formula & space group & case & theory & remark & result \\
\hline
short-circuited SrVO3(001)/wurtzite GaN(0001)/SrVO3(001) capacitor with SrO-terminated electrodes & - & cubic-phase perovskite SrVO3 strained onto a film of 8 cation planes, atomically abrupt contacts, single-domain state & r²SCAN+rVV10 & this method missed its lab check; an electrode reconstructed; sensitive to spin; carriers spilled into the film in r2SCAN+rVV10, so barriers and fields reflect a pinned band edge, not the interface; includes any change in the interface's bonding & ΔΦB for electrons (P away from electrode − P toward electrode) 3.00 eV; effective screening length of the electrodes 0.114 Å \\
bulk crystalline ScF3 & Pm-3m & etch reaction ScF3(s) + 3 CF3COOH(g) → Sc(CF3COO)3(g) + 3 HF(g) & ωB97M-V//r²SCAN+rVV10 & only r2SCAN+rVV10 has a lab check's verdict & net reaction energy per atom removed 3.38 eV \\
o-ZrO2 (Pca2₁, polar) with 1.56% of O sites vacant and uncompensated & - & lattice-matched to the (111) plane of the polar phase at +2% biaxial strain, in its own lowest-energy orientation, Zr32O63 supercell & HSE06 on r²SCAN+rVV10 geometries & not checked against measurements & computed band gap (counting any defect levels) 2.19 eV \\
the gas-phase ligand exchange WH2Cp2 + AlI3 → WHCp2I + AlHI2 & - & - & r²SCAN-D4//ωB97X-D3(BJ) & not checked against measurements & enthalpy of reaction at 298 K 58.9 kJ mol⁻¹ \\
a-InGaO (In:Ga = 3:1) & - & In atom (bonded to 6 O; 3.30 Å from the defect) at interstitial H (charge -1; as a hydroxyl; nearest metals Ga at 2.3 Å, In at 2.7 Å, In at 2.8 Å, In at 2.9 Å and In at 3.1 Å) & HSE06 on r²SCAN geometries & such values missed their lab check, which had only other elements; a learned potential made the glass; metals trap two of the electrons, and in HSE06 such forms are almost never as stable as charge +1; includes a lasting rearrangement of the glass & ¹¹⁵In NMR quadrupolar coupling parameter C_Q 245 MHz \\
AlI3 adsorbed on Al-terminated NiAl(100) & - & - & detailed balance with unit sticking on rev-vdW-DF2 & this method missed its lab check on binding energies; some starts fell apart, so it may be short-lived & log10(k_des/s⁻¹) at 200 °C -16.1; log10(k_des/s⁻¹) at 300 °C -10.5; log10(k_des/s⁻¹) at 400 °C -6.6 \\
P21/c monoclinic ZrO2 with cation-site La (3.12%) and anion-site H (1.56%) & - & cell and ions relaxed to zero stress, single Zr31LaO63H SQS cell & DFT (PBEsol) & - & average low-frequency dielectric constant at constant strain 20.9; minimum principal static dielectric constant (clamped, constant strain) 17.2; intermediate principal static dielectric constant (strain-clamped) 21.9; largest principal static εr at constant strain 23.7 \\
VSi2 & P6222 & N migration by the interstitial mechanism & r2SCAN meta-GGA & not checked against measurements; by separate channels that join only at a higher energy & energy barrier to diffusion parallel to the (001) plane uncorrected for zero-point vibrations 0.80 eV; ZPE-corrected diffusion barrier in the (001) plane 0.76 eV \\
SiH4 adsorbed on Ni/Si-terminated NiSi(111) precovered with 1.9 dmap per nm² & - & 1.54 nm² cell, dmap: 1-dimethylamino-2-propoxide & optB88-vdW//rev-vdW-DF2 & the same calculation in rev-vdW-DF2 missed its lab check on clean surfaces; an adsorbed state may be short-lived; the layer has a lower arrangement that the search missed & ΔE_ads (negative for stable adsorption) -0.40 eV \\
amorphous InGaZnO_x (In/Ga/Zn molar ratio 1/2/1) & - & O atom (bonded to 1 In and 2 Ga; 3.18 Å from the defect) at an O vacancy holding two H (charge 0; as two H on metals; the missing O was bonded to 1 In, 1 Ga and 1 Zn; nearest metals Zn at 1.8 Å, Ga at 2.1 Å, In at 2.6 Å, Ga at 3.1 Å and Ga at 3.2 Å) & r2SCAN meta-GGA & such values missed their lab check; a learned potential made the glass & electric quadrupole coupling constant C_Q of the O-17 nucleus 5.21 MHz; ηQ 0.61 \\
one Hf atom on free-standing monolayer 1T-SnS2 with one S vacancy in the upper face & - & at its deepest site & r²SCAN+rVV10 & a lower state that displaces an atom of the sheet isn't counted & z − z_mid, with z_mid the mid-plane of the sheet -1.44 Å; Bader partial charge of hafnium 1.86 e; distance of closest approach between Hf and Sn atoms 2.84 Å \\
hydroxylated wurtzite ZnO(10-10) with 3.0 terminal OH, 3.0 bridging OH and 3.0 H2O per nm² & - & adsorbed product of the step O-H* + Hf(NMe2)4 → O-Hf(NMe2)3* + HNMe2, adsorbed at an areal density of 0.75/nm² & r²SCAN on r²SCAN+rVV10 geometries & the product may have lower forms & ΔVL on adsorption with respect to the adsorbate-free substrate 0.10 eV \\
oxygen diffusion from below toward the Pt(111) surface & - & 2 O* per cell, areal density 4.2 nm⁻², weakest-binding O emerging from its minimum-energy site ≤ 2.15 Å deep to its minimum-energy surface site, other O* staying adsorbed & rev-vdW-DF2 & not checked against measurements & effective barrier for the overall process, ZPE not included 0.15 eV; zero-point vibrational energy (ZPVE) correction to the barrier height -0.02 eV; rate prefactor ν at 300 °C 7.2e+12 s⁻¹ \\
gaseous SeCl(OSiMe3) & - & name: chloro(trimethylsiloxo)selenium & binary-encounter-Bethe (BEB) theory on Hartree-Fock orbitals with an ωB97M-V threshold & not checked against measurements & total electron-impact ionization cross section at 70 eV 19.5 Å²; total electron-impact ionization cross section at 100 eV 18.9 Å²; total electron-impact ionization cross section at 200 eV 14.8 Å²; total electron-impact ionization cross section at 500 eV 8.60 Å²; total electron-impact ionization cross section at 1000 eV 5.18 Å² \\
amorphous InGaZnO_x (In/Ga/Zn molar ratio 3/2/1) & - & nearest metal to an H on metal at an O vacancy holding one H (charge +1) & r2SCAN meta-GGA & such values missed their lab check, which had only other elements; a learned potential made the glass; some sites include a lasting rearrangement of the glass & mean abs(C_Q) of ¹¹⁵In over 10 sites where the atom is In 213 MHz; minimum magnitude of the ¹¹⁵In quadrupolar coupling constant C_Q over 10 In sites 79 MHz; upper end of the range of ¹¹⁵In C_Q magnitudes at 10 indium sites 340 MHz; 1σ dispersion in the magnitude of C_Q (e²qQ/h) for ¹¹⁵In over 10 indium sites 98 MHz; mean absolute value of C_Q(In-115) over the 4 sites bonded to 4 O plus 1 H 186 MHz; mean absolute value of C_Q(In-115) over the 6 sites bonded to 5 O plus 1 H 231 MHz \\
the reaction Si3H8* → SiH3SiH2SiH2* + H* on Ru/Si-terminated CsCl-type RuSi(110) precovered with 7.2 Cl per nm² & - & 0.97 nm² cell & RPBE//rev-vdW-DF2 & the surface itself rearranges; the layer rearranges into a higher form than its reference, and a lower one may exist; the barrier may be too high, as the path starts above the reactants' lowest state; the saddle has no imaginary mode on a rigid slab; the saddle is mainly another motion than the bond's breaking; the top lies below the separated reactants or products & reverse barrier height, Eb,rev, from products at infinite separation on the surface -0.04 eV \\
orthorhombic Hf0.5Zr0.5O2(100) on amorphous SiO2 & - & O atom (bonded to 2 Hf at 2.01 to 2.28 Å and 1 Zr at 2.09 Å; 3.2 Å from the defect's centre; 2.9 Å into the orthorhombic Hf0.5Zr0.5O2 from the interface) at an O vacancy (charge -2; 4.5 Å into the orthorhombic Hf0.5Zr0.5O2 from the interface) in a stack & HSE06 ΔSCF & atoms' shifts narrowly missed their lab check; one small model of the interface; the alloy is an ordered stand-in & ΔBE (O 1s, same atom, with defect minus without) -0.40 eV \\
bare Ru(0001) surface & - & intact adsorbed SiH2(NHtBu)2, adsorbed at an areal density of 0.63/nm² & r²SCAN on r²SCAN+rVV10 geometries & at best metastable, as a reacted form is lower & WF after adsorption 4.31 eV \\
amorphous form of In2O3 & - & In atom (bonded to 6 O; 3.77 Å from the defect) at interstitial H (charge +1; as a hydroxyl; nearest metals In at 2.5 Å, In at 2.6 Å, In at 2.7 Å, In at 2.8 Å and In at 3.0 Å) & LAK on r²SCAN geometries & such values missed their lab check, which had only other elements; a learned potential made the glass & ¹¹⁵In NMR quadrupolar coupling parameter C_Q 137 MHz \\
HfSi2 & #63 & unsupported nanowire of diameter 0.58 nm with its axis along [001], made, 6 atoms per unit cell, composition Hf2Si4, T = 300 K, transport along the wire axis & PBEsol + non-self-consistent spin-orbit coupling on rescaled r²SCAN geometries & not checked against measurements & ballistic conductance Gb 4.31 G₀; ballistic conductance per unit cross-sectional area 1.27 ×10¹⁵ S/m²; specific ballistic conductance (G/A) divided by its bulk value 3.05; σ/σ_bulk in the constant relaxation time approximation with τ = τ_bulk 2.18 \\
Co & #225 & [011]-oriented step edge on the (100) face, stepped (7 -1 1) face without reconstruction, monolayer steps, 8.6 Å terrace width, 7-coordinate Co atom counting bonds up to 2.94 Å & DFT (PBEsol) & - & outward relaxation perpendicular to the vicinal surface relative to the bulk-terminated position -0.11 Å; mean bond strain with respect to the bulk crystal -2.1 %; centre of the occupied d band (εd − EF) -2.05 eV; site-resolved magnetic moment 1.82 μB \\
hydroxylated α-Al2O3(0001) surface with 15.3 bridging OH groups per nm² & - & band of the symmetric C-H stretch of CH2 bonded to C and Zn (one mode per cell) at the reacting site after the step O-SiMe3* + ZnEt2 → O-ZnEt* + SiMe3Et (earlier: SiMe3(NMe2) binds at O-H and loses NMe2 as HNMe2), 1.4 nm² supercell & r²SCAN+rVV10 & such values missed their lab check in r2SCAN+rVV10; the product may have lower forms & band position (harmonic approximation) 3005 cm⁻¹; anharmonic wavenumber estimated from a Morse potential 2873 cm⁻¹; ω_harm (D in place of H) 2185 cm⁻¹ \\
pristine Ir(111) & - & band of the symmetric Ir-O stretch of O bonded to three Ir (one mode per cell) at the reacting site after the step OH* → O* + H* (earlier: OH is adsorbed alone), 1.0 nm² supercell & r²SCAN+rVV10 & such values missed their lab check in r2SCAN+rVV10; the product may have lower forms & band position (harmonic approximation) 534 cm⁻¹; ω_harm (D in place of H) 534 cm⁻¹ \\
H-covered Si(111) & - & reaction GeCl4(g) + H* → GeCl3* + HCl(g) (exchange with a surface group; the two bonds swap partners) at a surface Si atom, surface cell area 1.15 nm² & transition-state theory on HSE06-D3(BJ)//r²SCAN+rVV10 with a CCSD(T) cluster correction & not checked against measurements & log10 k (s⁻¹) for barrier crossing from the adsorbed state, 800 °C 1.7; log10 k (s⁻¹) for barrier crossing from the adsorbed state, 1000 °C 3.6 \\
GaN & - & Fe replacing Ga next to Zn replacing Ga, total spin moment of 4 μB in the 0 charge state and 5 μB in the -1 charge state, with a metastable structure in the 0 charge state & r2SCAN meta-GGA & such energies were too low in their lab check & vertical photoluminescence energy for electron capture at charge 0 1.35 eV; E_opt (vertical), electron photoionization to the conduction band from charge -1 2.09 eV; vertical photoluminescence energy for hole capture at charge -1 0.27 eV; vertical optical ionization energy, hole to the valence band, initial charge state 0 1.02 eV \\
a-In-W-O (In:W = 5:1) containing an H_i defect & - & sample #5, 165 atoms & HSE06 + transition-state theory with r²SCAN prefactors & a learned potential made the glass; the activation energy is too high, to judge by measurements on In-Ga-Zn oxides & log10 D_eff [cm²/s] (T = 100 °C, EF = CBM, trapping at q = -1) -15.4; log10 D_eff [cm²/s] (T = 200 °C, EF = CBM, trapping at q = -1) -12.5; log10 D_eff [cm²/s] (T = 300 °C, EF = CBM, trapping at q = -1) -10.6; log10 D_eff [cm²/s] (T = 400 °C, EF = CBM, trapping at q = -1) -9.3 \\
transition state 2 along the aqueous H3PO4 + H3O⁺ pathway cleaving Si-N in Si(NH2)F2-NHSiH3, a cluster representing silicon nitride & - & 3 further explicit waters, etchant at 1 mol/L, its parts already together, associative path; at this point: H transfer & ωB97M-V/SMD//B3LYP-D4 & - & Wiberg bond index of the Si–N bond to the leaving group 0.68; IAO atomic charge at the Si centre 1.94 e; leaving-nitrogen IAO charge -1.08 e \\
BN & F-43m & S on N's site next to a vacancy of B, charge +1, spin 1/2, about Cs symmetry, nucleus: B with 4 N at 1.55 to 1.58 Å, 1.55 Å from the atom with the most spin, mean of 2 alike & HSE06 hybrid DFT & may be spin-contaminated; in a test radical the isotropic part was over 25% off the all-electron value & isotropic component of the boron-11 hyperfine interaction -16.4 MHz; axial part b of the boron-11 hyperfine tensor (where A∥ = a + 2b) 2.77 MHz \\
bare C54-TiSi2(001) & - & recoil ejection of Si from the surface, kick along the outward normal to the Si atom, which has 4 Si-Ti and 3 Si-Si bonds to the surface and is outermost, 1.57 nm² cell at 0 K, one trajectory after a recoil of 5.949 eV & r²SCAN molecular dynamics & - & vertical rise Δz of Si at 8.43 fs 0.53 Å; vertical rise Δz of Si at 17.45 fs 1.07 Å; vertical rise Δz of Si at 25.5 fs 1.51 Å; vertical rise Δz of Si at 36.18 fs 2.04 Å; vertical rise Δz of Si at 48.9 fs 2.57 Å; vertical rise Δz of Si at 64.62 fs 3.08 Å \\
Dy2O3 & #206 & Ce replacing Dy, at the 8a Wyckoff position with 6 O nearest neighbours, average distance 2.28 Å & HSE06 hybrid DFT & less sure for a partly filled d or f shell; the host's gap may be too narrow; not checked against measurements & transition level ε(+1/0) measured from the VBM 3.19 eV; transition level ε(+1/0) measured down from the CBM 2.27 eV \\
boron adatom on the (100) surface of rhodium & - & - & rev-vdW-DF2 & this method missed its lab check & formation energy (reference species: BH3(g), H2(g)) -2.31 eV \\
Si–O bond cleavage in SiF3-OGe(OH)3 (a cluster model of SiGe oxide) by H3PO4 in aqueous solution & - & 3 extra explicit H2O, [etchant] = 1 M, associative pathway & PBE0-D3(BJ)/SMD//B3LYP-D4 & this method missed its lab check & free energy of the Si–O bond-forming transition state TS1 relative to the isolated reactants at 25 °C 14.2 kJ mol⁻¹; ΔG of the first intermediate (adduct) vs. separated reactants at 25 °C -5.4 kJ mol⁻¹ \\